SrNb$_{7}$O$_{9}$ (space group P4/mmm), neutral niobium vacancy (site 2 of 3), 34-atom cell, from the pure elements by optB88-vdW (remark: doubtful: it includes the strain energy of another functional's geometry) -> ΔE$_{f}$ 3.04 eV